First-principles data

r²SCAN predicts that MnGe2Se4 [Cc, No. 9] has a rigidity modulus of 14 GPa and a Young's modulus E of 35 GPa.
r²SCAN predicts that cubic cadmium peroxide has a rigidity modulus of 39 GPa and a Young's modulus E of 107 GPa.
r²SCAN predicts that ZrNi4Zn [F-43m, No. 216] has a rigidity modulus of 78 GPa and a Young's modulus E of 205 GPa.
r2SCAN+U gives Ni2InSbO6 [R3, No. 146] a rigidity modulus of 84 GPa and a Young's modulus E of 218 GPa.
r2SCAN+rVV10 predicts that Pr5Ge2Te2 [Cmce, No. 64] has a rigidity modulus of 30 GPa and a Young's modulus E of 75 GPa.
r²SCAN gives GaS (gallium(II) sulfide) [Pnnm, No. 58] a rigidity modulus of 20 GPa and a Young's modulus E of 50 GPa.
r²SCAN gives cubic perovskite SrCoO3 [Pm-3m] a rigidity modulus of 76 GPa and a Young's modulus E of 196 GPa.
r²SCAN gives Nd2PtGe3 [Pmm2] a rigidity modulus of 50 GPa and a Young's modulus E of 128 GPa.
r²SCAN predicts that CuGa14AlO24 [P1, No. 1] has a rigidity modulus of 81 GPa and a Young's modulus E of 213 GPa.
r²SCAN gives Zr2Zn3Ga [Fmmm] a rigidity modulus of 83 GPa and a Young's modulus E of 201 GPa.
r2SCAN+rVV10 predicts that Cs3NbCl8 [P63mc, No. 186] has a rigidity modulus of 6 GPa and a Young's modulus E of 15 GPa.
r²SCAN gives Tl2(IO3)3 [P-1, No. 2] a rigidity modulus of 16 GPa and a Young's modulus E of 40 GPa.
r²SCAN predicts that Th2C3 [I-43d] has a rigidity modulus of 87 GPa and a Young's modulus E of 219 GPa.
r2SCAN+rVV10 predicts that AgTa2Te4 [C2/m, No. 12] has a rigidity modulus of 18 GPa and a Young's modulus E of 49 GPa.
r2SCAN+rVV10 predicts that MgHg2ZnTe4 [I-42m, No. 121] has a rigidity modulus of 15 GPa and a Young's modulus E of 41 GPa.
r²SCAN gives Rb4SrI6 [R-3c, No. 167] a rigidity modulus of 6 GPa and a Young's modulus E of 14 GPa.
r2SCAN+rVV10 gives chalcopyrite-type zinc silicon phosphide a rigidity modulus of 60 GPa and a Young's modulus E of 149 GPa.
r²SCAN predicts that monoclinic BaBiO3 [C2/m] has a rigidity modulus of 46 GPa and a Young's modulus E of 123 GPa.
PBEsol gives YZrSn [P4/nmm, No. 129] a rigidity modulus of 34 GPa and a Young's modulus E of 90 GPa.
r²SCAN predicts that LaPd2In2 [P21/m, No. 11] has a rigidity modulus of 14 GPa and a Young's modulus E of 40 GPa.
r2SCAN+U predicts that güggenite (Cu2MgO3) has a rigidity modulus of 70 GPa and a Young's modulus E of 174 GPa.
r²SCAN gives Fe8Al2Si [C2/m, No. 12] a rigidity modulus of 55 GPa and a Young's modulus E of 147 GPa.
r2SCAN+rVV10 gives La2InTe [R-3m, No. 166] a rigidity modulus of 22 GPa and a Young's modulus E of 58 GPa.
r2SCAN+D4 gives ZrTa2Se6 [C2/m] a rigidity modulus of 25 GPa and a Young's modulus E of 60 GPa.